DFT results

compound  space group  functional  result  lab value
L10-ordered MnIr  -  DFT (r2SCAN)  largest site-resolved magnetic moment 3.42 Bohr magnetons; saturation magnetization 0.00 T; absolute value of the spin polarization at E_F 0.00 %; energetic preference for ferromagnetism over the lowest-lying alternative ordering -185 meV per magnetic atom  -
BeBr2  Pbcm  rev-vdW-DF2  formation energy -1.00 eV/atom  BeBr2 (Ibam): formation enthalpy = -84.5 kcal/mol (298 K)
ZrSnGe  Fdd2  DFT (r2SCAN)  D_calc 7.64 g cm⁻³; formation energy with respect to competing phases 129 meV per atom; E_coh per atom 4.73 eV/atom; DOS at E_F 0.32 per eV per atom  -
ZnNiBO4  Pnma  r2SCAN+U  bulk modulus B_0 183 GPa  -